Simulation summary

Crystal & System & Functional & Result \\
\hline
gaseous Rh(CO)(PMe3)⁻ & singlet, anion of: carbonyl(trimethylphosphine)rhodium & ωB97X-D3(BJ) & q_Hirshfeld(Rh) -0.29 e; CO ligand charge (Hirshfeld) -0.47 e; Hirshfeld charge on the trimethylphosphine ligand -0.24 e \\
gaseous RhCp(CO)(CNMe)⁺ & doublet, cation of: carbonyl(cyclopentadienyl)(methyl isocyanide)rhodium & ωB97X-D3(BJ) & q_Hirshfeld(Rh) 0.37 e; Hirshfeld partial charge on the cyclopentadienyl (Cp) ligand 0.26 e; CO ligand charge (Hirshfeld) 0.09 e; Hirshfeld charge on the methyl isocyanide ligand 0.28 e; Hirshfeld spin density on Rh 0.60; Hirshfeld spin population ρs(Cp) 0.30 \\